Simulation summary

r²SCAN predicts that the complex formed by a substitutional Ge atom and a monovacancy in diamond cubic Si (total magnetization (μB): 0 for q = 0, 1 for q = -1, metastable minimum for q = -1) (remark: the spin is unsure; such values missed their lab check) has an energy released on relaxing charge state 0 from the equilibrium geometry of charge state -1 to its own of 0.13 eV, a dimensionless Huang–Rhys coupling constant S for the defect relaxing in charge state 0 from its charge -1 geometry of 10, a 1D effective phonon energy ħΩ, charge 0, 0/-1 CCD of 13 meV, an energy released on relaxing charge state -1 from the equilibrium geometry of charge state 0 to its own of 0.14 eV, a dimensionless Huang–Rhys coupling constant S for the defect relaxing in charge state -1 from its charge 0 geometry of 10 and a 1D effective phonon energy ħΩ, charge -1, 0/-1 CCD of 13 meV.
r²SCAN gives interstitial Ga in InGaZnO4 (P2/m) (with its cations ordered, net spin 1 μB at charge +2 and 0 μB at charge +1, in a metastable form at charge +1) (remark: one charge is never the lowest (negative U); the same atoms are lower as another defect; from an extrapolated curve; such values missed their lab check) an energy released on relaxing charge state +1 from the equilibrium geometry of charge state +2 to its own of 0.43 eV and a dimensionless Huang–Rhys coupling constant S for the defect relaxing in charge state +1 from its charge +2 geometry of 9.7.
HSE gives a Cr-for-Hf substitution in monoclinic HfO2 (P21/c) (overall spin moment 2 μB when the defect charge is 0, 3 μB when it is -1) (remark: such values missed their lab check) an energy released on relaxing charge state 0 from the equilibrium geometry of charge state -1 to its own of 1.05 eV, a dimensionless Huang–Rhys coupling constant S for the defect relaxing in charge state 0 from its charge -1 geometry of 22, a 1D effective phonon energy ħΩ, charge 0, 0/-1 CCD of 41 meV, an energy released on relaxing charge state -1 from the equilibrium geometry of charge state 0 to its own of 1.25 eV, a dimensionless Huang–Rhys coupling constant S for the defect relaxing in charge state -1 from its charge 0 geometry of 28 and a 1D effective phonon energy ħΩ, charge -1, 0/-1 CCD of 40 meV.
HISS gives Li on In's site in bixbyite In2O3 (Ia-3) (on the In site with 6 O neighbours at a mean 2.19 Å, net spin 1 μB at charge -1 and 0 μB at charge -2) (remark: one charge is never the lowest (negative U); such values missed their lab check) an energy released on relaxing charge state -1 from the equilibrium geometry of charge state -2 to its own of 1.27 eV, a dimensionless Huang–Rhys coupling constant S for the defect relaxing in charge state -1 from its charge -2 geometry of 40, a 1D effective phonon energy ħΩ, charge -1, -1/-2 CCD of 28 meV, an energy released on relaxing charge state -2 from the equilibrium geometry of charge state -1 to its own of 1.34 eV, a dimensionless Huang–Rhys coupling constant S for the defect relaxing in charge state -2 from its charge -1 geometry of 40 and a 1D effective phonon energy ħΩ, charge -2, -1/-2 CCD of 30 meV.
r²SCAN gives Zn at an interstitial site in diamond-cubic Ge (overall spin moment 1 μB when the defect charge is +1, 0 μB when it is 0) (remark: such values missed their lab check) an energy released on relaxing charge state +1 from the equilibrium geometry of charge state 0 to its own of 0.01 eV, a dimensionless Huang–Rhys coupling constant S for the defect relaxing in charge state +1 from its charge 0 geometry of 0.48, a 1D effective phonon energy ħΩ, charge +1, +1/0 CCD of 20 meV, an energy released on relaxing charge state 0 from the equilibrium geometry of charge state +1 to its own of 0.01 eV, a dimensionless Huang–Rhys coupling constant S for the defect relaxing in charge state 0 from its charge +1 geometry of 0.47 and a 1D effective phonon energy ħΩ, charge 0, +1/0 CCD of 20 meV.
DD-r2SCAN gives an As-for-Si substitution in β-N4Si3 (total magnetization (μB): 1 for q = 0, 0 for q = -1, metastable minimum for q = 0) (remark: it has rearranged away from the named sites; one charge is never the lowest (negative U); such values missed their lab check) an energy released on relaxing charge state 0 from the equilibrium geometry of charge state -1 to its own of 0.95 eV, a dimensionless Huang–Rhys coupling constant S for the defect relaxing in charge state 0 from its charge -1 geometry of 12, a 1D effective phonon energy ħΩ, charge 0, 0/-1 CCD of 72 meV, an energy released on relaxing charge state -1 from the equilibrium geometry of charge state 0 to its own of 1.01 eV, a dimensionless Huang–Rhys coupling constant S for the defect relaxing in charge state -1 from its charge 0 geometry of 12 and a 1D effective phonon energy ħΩ, charge -1, 0/-1 CCD of 81 meV.
HSE gives Ru on Al's site in α-Al2O3 (R-3c) (net spin 1 μB at charge -4 and 0 μB at charge -5) (remark: one charge is never the lowest (negative U); an unsure charge correction; such values missed their lab check) an energy released on relaxing charge state -4 from the equilibrium geometry of charge state -5 to its own of 1.30 eV, a dimensionless Huang–Rhys coupling constant S for the defect relaxing in charge state -4 from its charge -5 geometry of 23, a 1D effective phonon energy ħΩ, charge -4, -4/-5 CCD of 46 meV, an energy released on relaxing charge state -5 from the equilibrium geometry of charge state -4 to its own of 1.32 eV, a dimensionless Huang–Rhys coupling constant S for the defect relaxing in charge state -5 from its charge -4 geometry of 23 and a 1D effective phonon energy ħΩ, charge -5, -4/-5 CCD of 47 meV.
r²SCAN predicts that a Ni-for-Si substitution in 4H-CSi (at the h site of Si, total magnetic moment 3 μ_B for q = -1 and 2 μ_B for q = -2) (remark: such values missed their lab check) has an energy released on relaxing charge state -1 from the equilibrium geometry of charge state -2 to its own of 0.25 eV, a dimensionless Huang–Rhys coupling constant S for the defect relaxing in charge state -1 from its charge -2 geometry of 3.7, a 1D effective phonon energy ħΩ, charge -1, -1/-2 CCD of 56 meV, an energy released on relaxing charge state -2 from the equilibrium geometry of charge state -1 to its own of 0.25 eV, a dimensionless Huang–Rhys coupling constant S for the defect relaxing in charge state -2 from its charge -1 geometry of 3.7 and a 1D effective phonon energy ħΩ, charge -2, -1/-2 CCD of 56 meV.